{"compound": "anatase TiO2 co-doped with 2 In and 1 Mo on Ti sites per 8 formula units", "system": "lowest arrangement found, stress-free, space group P1, the ideal anatase cell's axes a ≤ b, single domain at 0 K and fixed strain", "method": "GGA-PBEsol", "remark": "the same calculation in r2SCAN+rVV10 missed its lab check; the cell is polar, so this may be a frozen ferroelectric's response", "lowest principal static permittivity": 19.6, "middle principal static permittivity": 37.4, "highest principal static permittivity": 90.0}
{"compound": "rutile modification of TiO2", "system": "(111) film at -1% biaxial strain, space group C2/m, the ideal rutile cell's axes a ≤ b, single domain at 0 K and fixed strain", "method": "r2SCAN+rVV10 with PBEsol's Born charges and ε∞", "remark": "this method missed its lab check; functionals disagree over twofold along one direction; undoped rutile TiO2 comes out much too soft", "lowest principal static permittivity": 149, "middle principal static permittivity": 221, "highest principal static permittivity": 382}